Within PBEsol, LaScSi2O7 (C2, no. 5) is found to have a cell length a of 6.916 angstrom, a lattice parameter b of 8.778 angstrom, a cell parameter along the c axis of 4.674 angstrom, a ρ of 4.187 g/cm^3, an average nearest-neighbour interatomic distance of 1.738 angstrom and an interaxial angle β in the conventional cell of 100.3 degrees. Within PBEsol, TiNb3Co4 (P4/mmm, no. 123) is found to have a N(E) within ~0.2 eV of EF of 1.047 states/eV per atom, a spin polarization around the Fermi energy of 25.87 % and a highest spin moment of any atom of 1.270 μB. Within r2SCAN0, CuBr (P63mc, no. 186) (lattice parameters set to CuCl values) is found to have a calculated band gap Eg of 3.37 eV. Experimentally, unstrained CuBr (γ, cubic, F-43m) has a band gap of 3.08 eV (direct, at low temperature). TaV2MoCN3 (P3m1, no. 156) (biaxially strained by -1.2% in the (0001) plane) was studied in r²SCAN, where its calculated band gap Eg equals 0.00 eV. Ba2ZrTiO6 (P4/mmm, no. 123) (+2.4% uniaxial strain parallel to [001]) was studied in PBEsol, where its total energy per atom referenced to zero strain equals 6.151 meV atom⁻¹ and its σ (uniaxial, tension positive) equals 5.929 GPa. Within RPBE, CuAuO2 (R-3m, no. 166) is found to have a volume of 15.3 Å3/atom. cubic ReO3 (+2% uniaxial strain parallel to [001]) was studied in PBEsol, where its average band velocity magnitude at EF equals 8.446 10⁵ m/s, its total energy per atom referenced to zero strain equals 9.689 meV atom⁻¹ and its σ (uniaxial, tension positive) equals 11.71 GPa. WMoS4 (P-6m2) (+2% biaxial strain in the (0001) plane) was studied in PBE+D3(BJ), where its minimum optical phonon frequency ω_min at the Γ point (imaginary modes negative) equals 32.14 cm-1, its mean clamped-ion dielectric constant equals 12.47 and its directionally averaged long-wavelength refractive index equals 3.532.